Calculated properties

| Compound | Space group | Method | r2SCAN band gap with spin-orbit coupling [eV] |
|---|---|---|---|
| LiBS3 | Pnma | r²SCAN with spin–orbit coupling | 1.51 |
| ordered SrCd0.5Zn0.5OS | P3m1 | r²SCAN with spin–orbit coupling | 2.58 |
| Ba2CaAl2Sb4 | C2/m | r²SCAN with spin–orbit coupling | 0.14 |
| Li2HgSnF8 | Cmmm | r²SCAN with spin–orbit coupling | 3.41 |
| NaAlPo2 | I4/mcm | r²SCAN with spin–orbit coupling | 0.78 |
| Rb3La2InS6 | C2/m | r²SCAN with spin–orbit coupling | 2.40 |
| AgRhBr4 | C2/m | r²SCAN with spin–orbit coupling | 0.43 |
| La3NBr6 | Pbca | r²SCAN with spin–orbit coupling | 3.49 |